Calculated properties

## Cu2HgGeS3Se (space group Cm), (0 1 0) slab, 3.9 Å slab
HISS results
remark: doubtful: it includes the strain energy of another functional's geometry
γ_surf: 0.44 J/m2

## Ba2Se3 (space group I41md), (1 1 0) slab, 12.8 Å slab
r2SCAN+SOC results
remark: doubtful: it includes the strain energy of another functional's geometry
γ_surf: 0.39 J/m2

## Hf2GaC (space group P63/mmc), (11-20) surface, 8.1 Å film
GGA-PBEsol results
γ_surf: 2.49 J/m2

## Ta3Mo (space group P21/m), (010) surface, 6.9 Å film
r2SCAN+D3(BJ)+SOC results
remark: doubtful: it includes the strain energy of another functional's geometry
γ_surf: 3.21 J/m2